Calculated properties

dissociative (e,2e) reaction of gas-phase PtF yielding Pt⁺ and atomic F
functional: ωB97M-V//ωB97X-D3(BJ)
remark: not checked against measurements; includes a large, rough spin-orbit shift
thermochemical threshold energy at 0 K: 12.27 eV

Y-doped monoclinic Hf₀.₅Zr₀.₅O₂ (P21/c) with Y on 6.25% of cation sites and charge-compensating vacancies on 1.56% of O sites, Hf₁₅Zr₁₅Y₂O₆₃ SQS supercell, one configuration, matched to the polar phase's (001) plane at +2% biaxial strain, own lowest-energy orientation
functional: DFT-PBEsol
remark: not checked against measurements
shortest edge of the pseudocubic cell: 5.151 Å
middle edge of the pseudocubic cell: 5.159 Å
longest edge of the pseudocubic cell: 5.358 Å

amorphous Si₃N₄ with 4.3 NH₂ and 4.3 NH per 100 Å² of surface, reaction [C5H7O2]* + Ru(C6H6)(chd) → [C5H7O2]Ru(C6H6)* + chd (Ru(C6H6)(chd) = (benzene)(1,3-cyclohexadiene)ruthenium) at a full inhibitor layer of acetylacetone (enol) (bound by Hacac + NH2* → C5H7O2* + NH3; 3.4 per nm²), 1.16 nm² of surface per supercell
functional: rev-vdW-DF2//r²SCAN+rVV10
remark: not checked against measurements; from a constrained structure, not a true saddle; its edge-sharing tetrahedra may be unusually reactive; one patch of a glass that a learned potential made; the products lie above the transition state; the slab has a lower form
transition-state energy (relative to the separated reactants): 2.18 eV

methylated amorphous SiO2 (a model of SiOCH), with 2.8 Si-CH3 and 1.4 OH per nm², reaction O-H* + RuO4 → O-RuO3(OH)*, 1.45 nm² cell
functional: HSE06-D3(BJ)//r²SCAN+rVV10
remark: r2SCAN+rVV10 missed its lab check on barriers; one patch of a glass that a learned potential made; the slab may have a lower form
transition-state energy (relative to the separated reactants): 0.84 eV

interstitial C at the coincidence interface of NiAl(110) with Ta-terminated WC-type TaN(0001), most stable site, one solute atom per 1.51 nm², matched at 13:20 surface cells, rotated by 16.1°, TaN strained by 1.5% and -0.6%
functional: DFT-r2SCAN
remark: an idealized interface, with no sites tried inside the TaN
shortest C-Ni distance from the solute: 1.95 Å
shortest C-Al distance from the solute: 1.98 Å
shortest C-Ta distance from the solute: 2.13 Å
Bader charge of the C solute: -1.88 e
Voronoi volume of the C solute: 9.2 Å³

elementary step CCHCHCC* + * → CHCHC* + C2* on Ru(101̄5)
functional: r²SCAN+rVV10//rev-vdW-DF2
remark: the same calculation in rev-vdW-DF2 missed its lab check
activation barrier from the adsorbed reactant: 0.95 eV

IGZO (P2/m, No. 10), fluorine–nitrogen defect pair (F_O–N_O), Ga and Zn ordered in rows, charge 0, C1 symmetry, atom: the defect's N, with 2 Ga and 2 Zn as neighbours
functional: DFT-r2SCAN
on-site force constant (stiffest axis, with all other atoms held): 25.8 eV/Å²
on-site force constant (middle axis, with all other atoms held): 19.3 eV/Å²
on-site force constant (softest axis, with all other atoms held): 13.1 eV/Å²

the Au adatom on Al-terminated fluorite AuAl2(111), ideal cut, lowest-energy termination
functional: DFT-PBEsol
remark: not checked against measurements; this ideal face wouldn't be stable in equilibrium
effective formation energy (against the bulk, stoichiometric crystal at 300 °C): 0.30 eV

additional H atom in a-WSi₂, in one cell, at the highest saddle of the easiest endless path, with nearby atoms Si 1.74, W 1.81, W 2.24 Å away, without zero-point energy
functional: PBEsol on rescaled r²SCAN geometries
remark: not checked against measurements; for H in metallic glasses such barriers are mostly above the measured ones; a learned potential made the glass
activation energy of permeation (per atom, from H2 gas): 0.87 eV
activation energy of diffusion: 1.01 eV

a 6-atom Mo cluster on monolayer MoTe2, lowest form found, unreacted with the surface
functional: r²SCAN+rVV10
remark: this method missed its lab check; rests on an intact structure that is metastable against reacting with the surface
energy per atom relative to the bulk metal: 2.73 eV
binding energy per atom against free atoms (positive if bound): 3.26 eV
energy to split into adsorbed clusters of 4 and 2 atoms: 4.65 eV
energy to split into adsorbed clusters of 3 and 3 atoms: 5.22 eV

Sb adatom on free-standing 1H-WS₂ monolayer with a W monovacancy
functional: RPBE on r²SCAN+rVV10 geometries
remark: the same calculation in r2SCAN+rVV10 missed its lab check
binding energy (at its deepest site, against the free atom, positive if bound): 2.58 eV
energy relative to the free atom (at the transition state for passing through): -0.32 eV
energy relative to an adatom on the pristine sheet (at its deepest site): -2.68 eV
energy relative to an adatom on the pristine sheet (at the transition state for passing through): -0.41 eV

sapphire (aluminum oxide), indium replacing aluminum (In_Al), neutral, defect concentration 1 × 10²⁰ cm⁻³
functional: PBEsol (partly with r²SCAN force constants) + T-matrix and Boltzmann transport
remark: the same calculation in r2SCAN missed its lab check
lattice thermal conductivity at 300 K (perpendicular to c): 27.2 W/(m K)
lattice thermal conductivity at 300 K (along c): 27.1 W/(m K)

c-indium(III) oxide, palladium in an interstitial position (Pdᵢ)
functional: DFT-HSE06
remark: a lower state may be missing; less sure for a partly filled d or f shell; the host's gap may be too narrow; this method missed its lab check
transition level above valence band (+1/0): 2.53 eV
transition level below conduction band (+1/0): 0.08 eV

Ge(100)-(2×1), with one OH and one H on each dimer, and every OH on the same side of the row, N atom (in C9H24HfN3; bonded to 2 C and Hf; one of 3 alike) of the adsorbed product of the step O-H* + Hf(NEtMe)4 → O-Hf(NEtMe)3* + HNEtMe, coverage 0.78 per nm²
functional: r²SCAN ΔSCF on r²SCAN+rVV10 geometries
remark: its lab check passed, but had no case like this; the product may have lower forms
core-level N 1s binding energy (from the vacuum level of the adsorbate-free surface, calibrated to one measured line): 402.28 eV

an extra Co atom in amorphous Al2O3, charge 0, mean over cells' lowest sites
functional: PBEsol on r²SCAN geometries
remark: not checked against measurements; a learned potential made the glass; the glass settled further in some cells; this method may prefer other sites
solution energy (against bulk Co): 3.39 eV
solution energy (against a free Co atom): -2.43 eV

HCHO adsorption complex on clean Rh(111), coverage 1.01 × 10¹⁴ cm⁻², molecular state
functional: rev-vdW-DF2
shortest bond from adsorbate C to surface Rh: 2.08 Å

gaseous SiHF3, name: trifluorosilane
functional: ωB97M-V//ωB97X-D3(BJ)
change in the cation's energy on relaxing from the neutral's geometry: -1.31 eV

clean Mo(110) surface, surface Mo atom (bonded to 10 Mo, and to 3 C of the adsorbate; level with the adsorbate-free surface's top heavy atom) beside intact adsorbed aniline, adsorbed at an areal density of 0.89/nm²
functional: r²SCAN ΔSCF on r²SCAN+rVV10 geometries
remark: its lab check passed, but had no case like this
core-level Mo 3d5/2 binding energy (from the Fermi level, calibrated to one measured line): 227.74 eV
core-level Mo 3d5/2 binding-energy shift (relative to the substrate's own line): -0.15 eV
initial-state part of the Mo 3d5/2 shift (relative to the substrate's own line): -0.07 eV
final-state (screening) part of the Mo 3d5/2 shift (relative to the substrate's own line): -0.08 eV

clean W(110) surface, reaction HfCpCl3 → C5H4Cl3Hf* + H* (by C-H scission; HfCpCl3 = trichloro(cyclopentadienyl)hafnium), 1.13 nm² supercell, gas pressure 10 Pa
functional: transition-state theory on optB88-vdW//r²SCAN+rVV10
remark: r2SCAN+rVV10 missed its lab check on sticking probabilities; a lower path may exist; the adsorbed molecule has a nearly broken bond; with estimated vibrations
Arrhenius activation energy of the reaction from the adsorbed state (250 °C): 0.52 eV
log10 of the rate constant of the reaction from the adsorbed state in s⁻¹ (250 °C): 7.7

indium zinc oxide (amorphous, 1 In per 5 Zn), O atom (bonded to 4 Zn; 3.21 Å from the defect) at an O vacancy (charge 0; the missing O was bonded to 1 In and 3 Zn; nearest metals Zn at 1.6 Å, Zn at 1.7 Å, In at 2.2 Å, Zn at 2.6 Å and Zn at 3.1 Å)
functional: DFT-r2SCAN
remark: such values missed their lab check; a learned potential made the glass
quadrupole coupling C_Q of ¹⁷O: -2.10 MHz
field-gradient asymmetry η: 0.89

aqueous oxidation of the Si-Si bond of SiH(OH)-SiH2 in the ring SiH(OH)(SiH2)4 (a cluster model of amorphous silicon) by peracetic acid, microsolvated by 3 additional H2O, c(etchant) = 1 mol/L, oxidation in multiple steps
functional: r²SCAN-D4/SMD//B3LYP-D4
remark: this method missed its lab check
Gibbs energy barrier at 25 °C (largest rise from the reactants or any minimum reached first): 68.7 kJ/mol
log10 of the Eyring rate per bond in s⁻¹ (25 °C, 1 mol/L of etchant): 0.8

amorphous In-Ga-Zn oxide (In:Ga:Zn = 5:1:3), In atom (neighbours O at 2.09, 2.09, 2.12, 2.17 and 2.18 Å; nearest metal Zn at 3.21 Å), defect-free, quenched sample 1
functional: r²SCAN ΔSCF
remark: not checked against measurements; a learned potential made the glass
core-level In 3d binding-energy shift (relative to its element's mean in the defect-free film): 0.10 eV

gaseous NEt, name: ethylnitrene
functional: ωB97M-V without VV10//ωB97X-D3(BJ)
dipole moment: 2.26 D

free-standing rutile (P42/mnm) TiO₂(110) slab with 4 cation layers, 2×1 slab, coverage of 2 HF per 38 Å² on each face
functional: r²SCAN+rVV10
remark: not checked against measurements
mean bond length of O bound to 3 cations (at the surface): 1.96 Å
mean Bader charge of O bound to 3 cations (at the surface): -1.19 e
mean bond length of H2O bound to 1 cation (at the surface): 2.18 Å
mean Bader charge of H2O bound to 1 cation (at the surface): 0.07 e

gaseous Cu(CO)2, name: dicarbonylcopper
functional: ωB97X-D3(BJ)
zero-point energy: 0.399 eV
lowest harmonic wavenumber: 56 cm-1
highest harmonic wavenumber: 2167 cm-1

gaseous CoCl2(NMe3)
functional: r²SCAN-D4//PBE0-D3(BJ)
energy of the broken-symmetry doublet relative to the quartet: 54.8 kJ/mol

a free-standing (111) film of 4 cation layers cut from polar orthorhombic (Pca21) ZrO2, polar axis c, with 1 × (OH⁻ added on the positive face and H⁺ added on the negative face) per 46 Å² cell
functional: r²SCAN+rVV10
remark: not checked against measurements
surface energy (mean of both faces, relative to the crystal and free H2O at 0 K): 1.2 J/m2
energy relative to the bulk monoclinic (P21/c) phase and free H2O at 0 K: 450.8 meV per cation
energy of the crystal that it was cut from relative to the bulk monoclinic (P21/c) phase: 34.8 meV per cation
energy change from the bare film (per pair of charges put on the faces, taking up H2O, negative if favorable): -2.233 eV

dissociation of gas-phase BH(AsH₃) on electron capture into neutral H and a loose fragment complex of overall formula B(AsH₃)⁻
functional: r²SCAN-D4//ωB97X-D3(BJ)
remark: not checked against measurements; a ground state's spin is unsure; a species has a lower, rearranged form; the neutral has a lower form
thermochemical threshold energy at 0 K: 2.77 eV

O vacancy plus 2 extra F atoms near the interface between (001)-oriented bixbyite In₂O₃ and an amorphous Al₂O₃ overlayer, z = 5.2 Å into amorphous Al₂O₃, with z = 0 at interface 1
functional: HISS
remark: one site in one model; the defect moves or rebonds away from this site; not checked against measurements
binding energy (positive if bound) relative to 2 free F atoms (Fermi level at the CBM of bixbyite In2O3): 10.96 eV

amorphous HfO₂ with 15.1 HCl nm⁻² adsorbed on the clean surface, periodic surface cell, 1.20 nm² in area
functional: r²SCAN+rVV10
remark: a rebuilt layer, which a real surface needn't reach; one patch of a glass that a learned potential made
mean Bader charge before the modification (surface O bonded to 1 H of the added atoms): -1.33 e
mean Bader charge after the modification (surface O bonded to 1 H of the added atoms): -1.32 e
mean length of the intact back bonds to Hf before the modification (surface O bonded to 1 H of the added atoms): 2.123 Å
mean length of the intact back bonds to Hf after the modification (surface O bonded to 1 H of the added atoms): 2.156 Å

amorphous In-Zn oxide (In:Zn = 2:1), In atom (bonded to 6 O at 2.09 to 2.51 Å), defect-free, quenched sample 1
functional: LAK on r²SCAN geometries
remark: such values missed their lab check, which had only other elements; a learned potential made the glass
quadrupole coupling C_Q of ¹¹⁵In: 246 MHz

dissociative electron attachment to gas-phase TaI₄ yielding TaI₃⁻ + I
functional: PBE0-D3(BJ)//ωB97X-D3(BJ)
remark: not checked against measurements
thermochemical threshold energy at 0 K: 1.21 eV